DFT results

tetragonal CoNi2Zn (#123), (110) face, 5.3 Å thin film by GGA-PBEsol => work function 4.83 eV
tetragonal Ta2Ru3 (#139), (110) face, 6.7 Å thin film by GGA-PBEsol => work function 4.75 eV